Formula  Symmetry  Case  measured  Method  Remark  Result
ditantalum pentoxide (Ta2O5)  Pbam  tungsten replacing tantalum (W_Ta), substitution level 1/8  -  r²SCAN  doubtful  ΔE_sub 3.9 eV
RbCs2I3  I4/mmm  (110) surface, 3.8 Å thin film  -  PBEsol  -  average nearest-neighbor distance 3.716 angstrom; vertical distance between the film's topmost and bottommost nuclei 0.000 angstrom; shortest nearest-neighbor distance 3.664 angstrom
TaCs3O8  I-42m  -  -  LDA  -  computed energy band gap 3.5 eV
C5Si  P3m1  neutral interstitial carbon (C_i), biaxially strained by +0.75% in the (0001) plane ({111} in cubic notation), cell of 54 atoms, silicon-rich conditions  -  PBE+D3(BJ)  doubtful: it includes the strain energy of another functional's geometry  ΔEf 4.7 eV
PdMnTe2  P-3m1  -  -  PW91  -  magnetic moment 0.9 μB per atom
TiMoSi2  -  (100) film, about 8 Å thick (on the ordered crystal's own axes), with Hf for the outermost Ti  -  r²SCAN  -  WF 4.0 eV
ZnK4As2  R-3m  neutral arsenic-on-zinc antisite defect (As_Zn), supercell size: 28 atoms  -  r²SCAN  -  total magnetic moment per cell 1 μ_B; largest atomic spin magnetic moment 0.174 μ_B
Al2InMgSi2  Pmn2_1  tin replacing silicon (Sn_Si) (next to 4 Al, 2 In and 3 Mg), substitution level 1/8  -  BLYP  doubtful: it includes the strain energy of another functional's geometry  ΔE_sub 0.2 eV
AgInSn  P3m1  (11-20) surface, 8.4 Å film  -  LDA  doubtful: it includes the strain energy of another functional's geometry  specific surface energy 0.5 J/m²
ordered Ga0.5Al0.5Sb  R3m  (11-20) surface, 6.6 Å thin film  -  r²SCAN  doubtful: it includes the strain energy of another functional's geometry  specific surface energy 0.6 J/m²
ordered Zr0.5Ti0.5Se2  P2/m  two-dimensional structure, 2-layer stack  -  LDA  -  cleavage energy 0.3 J/m²
C54 titanium disilicide  -  (001) surface, 10.6 Å thin film  TiSi2 (Fddd): work function = 3.95 eV  PBE  -  WF 3.7 eV